Computed values

[LDA] Ni3CuAl2 (P3m1), +2.4% biaxial strain in the (11-20) plane: calculated band gap = 0.00 eV
[HSE] orthorhombic NbW₅Mo₆ (Immm, no. 71): calculated band gap = 0.00 eV
[HSE] rhombohedral VMo₂C₂ (R3̄m, no. 166): calculated band gap = 0.00 eV
[HSE] tetragonal TaV₇ (I4/mmm, no. 139), at 12 GPa: calculated band gap = 0.00 eV
[WC] Rh4Ga3Ge (R3), on the lattice of Co4Ga3Ge: calculated band gap = 0.00 eV
[DD-r2SCANH] rhombohedral BaTl₂Se₂O₈ (R3̄m, no. 166): calculated band gap = 6.91 eV
[PBEsol+DMFT] monoclinic Zr₂TiPtS₈ (P2/m, no. 10): calculated band gap = 0.66 eV
[sX-LDA] orthorhombic BaPb₄S₅ (Immm, no. 71), on the lattice of BaPb4Se5: calculated band gap = 1.45 eV
[r²SCAN] CuNb2O6 (P42/mnm): calculated band gap = 0.32 eV; vs observed: CuNb2O6 (phase not stated): band gap 1.9 eV
[PBEsol+DMFT] VFeGaC (P63mc): calculated band gap = 0.00 eV
[GGA-PBEsol] tetragonal SrAg₂AuGa₄ (I4/mmm, no. 139), +3.6% uniaxial strain along [001]: calculated band gap = 0.00 eV
[LDA] Cd3Mg2Se4Te (Imm2): calculated band gap = 0.74 eV
[HSE] rhombohedral Ti₃CoS₆ (R3, no. 146), R3 order with 55% unlike pairs: calculated band gap = 0.52 eV; vs observed: Co0.3333TiS2 (alloy): band gap 0 eV (a metal, no gap)
[LDA] rhombohedral ScTlSe₂ (R3̄m, no. 166) (remark: doubtful: the gap is so narrow that the bands may be crossed or inverted): calculated band gap = 0.11 eV
[SG4] orthorhombic Bi₃Sb₂Se (Immm, no. 71): calculated band gap = 0.00 eV
[HSE] cubic Mo₄CoRh (F4̄3m, no. 216), on the lattice of Cr4CoRh: calculated band gap = 0.00 eV
[GGA-PBEsol] orthorhombic Ba₃Ga₂Ge₂ (Immm, no. 71), -2.4% biaxial strain in the (001) plane: calculated band gap = 0.00 eV
[r²SCAN] bcc Nb, +1.6% biaxial strain in the (110) plane, other dimensions held: calculated band gap = 0.00 eV; vs observed: unstrained Nb (Im-3m): band gap 0 eV (a metal, no gap)
[HSE] orthorhombic ordered LaSb₀.₈As₀.₂ (Immm, no. 71): calculated band gap = 0.00 eV
[r2SCAN+D3(BJ)] HfS3 (P21/m), +3% uniaxial strain along [100], other dimensions held: calculated band gap = 1.45 eV; vs observed: unstrained HfS3 (ZrSe3 type, P21/m): optical gap 1.95 eV (diffuse reflectance spectroscopy)
[HSE03] orthorhombic Pt₃Al (Cmmm, no. 65): calculated band gap = 0.00 eV
[r²SCAN] tetragonal ZrTi₅Fe₄Cu₂ (I4/mmm, no. 139): calculated band gap = 0.00 eV
[r²SCAN] orthorhombic Mo₂Co₅Rh (Amm2, no. 38), +3% biaxial strain in the (010) plane: calculated band gap = 0.00 eV
[HSE] trigonal KTlZn₂P₂ (P3̄m1, no. 164), on the lattice of RbTlZn2P2: calculated band gap = 1.10 eV